DFT results

crystal  symmetry  method  result
Au3Nb  P4/mmm  DFT-PBEsol  elastic constant C13 167.5 GPa; elastic constant C33 233.2 GPa; elastic constant C44 69.74 GPa; Poisson's ratio (Hill average) 0.380; longitudinal speed of sound in a polycrystal 3.859 km/s; transverse speed of sound in a polycrystal 1.697 km/s
Ir2CuAl  P4mm  DFT-PBEsol  elastic constant C13 220.6 GPa; elastic constant C33 268.8 GPa; elastic constant C44 173.2 GPa; Drude plasma energy (mean over directions) 5.066 eV; Drude plasma energy (in the basal plane) 5.878 eV; Drude plasma energy (along c) 2.812 eV